First-principles data

1. one Ta atom filling a single Pt vacancy 1.0 Å beneath the Si-terminated (011) facet of PtSi, indexed with b < a < c: rev-vdW-DF2 vertical offset of Ta above the highest atoms of the clean substrate -0.59 Å, shift of Ta from its lattice site 0.39 Å, nearest-neighbor Ta–Si distance 2.50 Å, nearest-neighbor Ta–Pt distance 2.84 Å, Ta Bader charge 0.96 e, largest atomic displacement in the host lattice 0.19 Å
2. Si-terminated IrSi(011) slab with Ta substituted at one Si site 1.5 Å below the surface, indexed with b < a < c: rev-vdW-DF2 (remark: a whole plane shifted sideways, so it may depend on the slab's size) vertical offset of Ta above the highest atoms of the clean substrate -1.63 Å, shift of Ta from its lattice site 0.49 Å, nearest-neighbor Ta–Ir distance 2.51 Å, nearest-neighbor Ta–Si distance 2.76 Å, Ta Bader charge 1.50 e, largest atomic displacement in the host lattice 0.55 Å
3. Co/Si-terminated CoSi(100) slab with Ta substituted for one of its top-layer Si atoms: rev-vdW-DF2 vertical offset of Ta above the highest atoms of the clean substrate 0.23 Å, shift of Ta from its lattice site 0.25 Å, nearest-neighbor Ta–Co distance 2.43 Å, nearest-neighbor Ta–Si distance 2.71 Å, Ta Bader charge 0.96 e, largest atomic displacement in the host lattice 0.07 Å
4. Ta substituting for one Ru atom in the outermost plane of stepped Ru(10-15): rev-vdW-DF2 vertical offset of Ta above the highest atoms of the clean substrate 0.04 Å, shift of Ta from its lattice site 0.10 Å, nearest-neighbor Ta–Ru distance 2.56 Å, Ta Bader charge 0.98 e, largest atomic displacement in the host lattice 0.06 Å
5. Ta in place of one Si atom 4.4 Å below the Si-terminated tetragonal WSi2(112) surface: rev-vdW-DF2 vertical offset of Ta above the highest atoms of the clean substrate -3.88 Å, shift of Ta from its lattice site 0.54 Å, nearest-neighbor Ta–W distance 2.54 Å, nearest-neighbor Ta–Si distance 2.65 Å, Ta Bader charge 0.85 e, largest atomic displacement in the host lattice 0.49 Å
6. Ta substituting for one Mo atom at a depth of 2.4 Å in Si-terminated hexagonal MoSi2(10-11): rev-vdW-DF2 vertical offset of Ta above the highest atoms of the clean substrate -2.31 Å, shift of Ta from its lattice site 0.06 Å, nearest-neighbor Ta–Si distance 2.54 Å, Ta Bader charge 0.81 e, largest atomic displacement in the host lattice 0.10 Å
7. tantalum incorporated at one Si lattice site 0.6 Å beneath the Si-terminated (111) surface of TiSi2 (C54), c > b > a cell setting: rev-vdW-DF2 (remark: the clean surface is partly reconstructed) vertical offset of Ta above the highest atoms of the clean substrate -0.67 Å, shift of Ta from its lattice site 0.24 Å, nearest-neighbor Ta–Ti distance 2.57 Å, nearest-neighbor Ta–Si distance 2.61 Å, Ta Bader charge 0.13 e, largest atomic displacement in the host lattice 0.53 Å
8. Ta in place of one Ir atom in the top plane of the stepped Ir(211) surface: rev-vdW-DF2 vertical offset of Ta above the highest atoms of the clean substrate 0.06 Å, shift of Ta from its lattice site 0.11 Å, nearest-neighbor Ta–Ir distance 2.62 Å, Ta Bader charge 1.34 e, largest atomic displacement in the host lattice 0.05 Å
9. Ta in place of one Ru atom 0.2 Å below the Ru/Si-terminated CsCl-type RuSi(110) surface: rev-vdW-DF2 vertical offset of Ta above the highest atoms of the clean substrate 0.05 Å, shift of Ta from its lattice site 0.22 Å, nearest-neighbor Ta–Si distance 2.66 Å, nearest-neighbor Ta–Ru distance 2.91 Å, Ta Bader charge 0.94 e, largest atomic displacement in the host lattice 0.18 Å
10. Si-terminated CoSi2(111) slab with Ta substituted at one Si site 4.5 Å below the surface: rev-vdW-DF2 vertical offset of Ta above the highest atoms of the clean substrate -4.43 Å, shift of Ta from its lattice site 0.11 Å, nearest-neighbor Ta–Co distance 2.38 Å, nearest-neighbor Ta–Si distance 2.73 Å, Ta Bader charge 1.17 e, largest atomic displacement in the host lattice 0.28 Å
11. Ta in place of one Al atom 2.8 Å below the Al-terminated RuAl(100) surface: rev-vdW-DF2 vertical offset of Ta above the highest atoms of the clean substrate -2.85 Å, shift of Ta from its lattice site 0.03 Å, nearest-neighbor Ta–Ru distance 2.60 Å, nearest-neighbor Ta–Al distance 2.92 Å, Ta Bader charge 1.25 e, largest atomic displacement in the host lattice 0.08 Å
12. Ta in place of one Cu atom in the top plane of the Cu(100) surface: rev-vdW-DF2 vertical offset of Ta above the highest atoms of the clean substrate 0.13 Å, shift of Ta from its lattice site 0.13 Å, nearest-neighbor Ta–Cu distance 2.59 Å, Ta Bader charge 0.87 e, largest atomic displacement in the host lattice 0.07 Å